{"compound": "LiSmSe2", "space_group": "I41/amd, no. 141", "method": "HSE06", "remark": "4f levels left out", "calculated Eg^dir [eV]": 2.28}
{"compound": "SiB2O5", "space_group": "C2, no. 5", "method": "HSE06", "average volume per atom [Å³ per atom]": 14.6}
{"compound": "TiNiGe", "space_group": "P63mc, no. 186", "method": "r2SCAN", "average volume per atom [Å³ per atom]": 14.5}
{"compound": "joséite-B (Bi4Te2S)", "method": "PBE", "ΔEf [eV/atom]": -0.20}
{"compound": "YbScNiSi2", "space_group": "C2/m, no. 12", "method": "r2SCAN", "bulk modulus B [GPa]": 103}
{"compound": "RbAuBr4", "space_group": "C2/c", "method": "PBE", "mass density [g/cm^3]": 4.42, "energy relative to competing phases [meV/atom]": -41, "cohesive energy Ec [eV/atom]": 2.33, "measured": "RbAuBr4 (phase not stated): density = 4.92 g/cm³ (pycnometry)"}
{"compound": "KTcN2", "space_group": "P41212, no. 92", "method": "r2SCAN+rVV10", "mass density [g/cm^3]": 3.94, "energy relative to competing phases [meV/atom]": 2, "cohesive energy Ec [eV/atom]": 4.61, "DOS at the Fermi level [per eV per atom]": 0.40}
{"compound": "Li4BaTe3", "space_group": "Cmcm, no. 63", "method": "HSE06", "calculated Eg^dir [eV]": 2.86}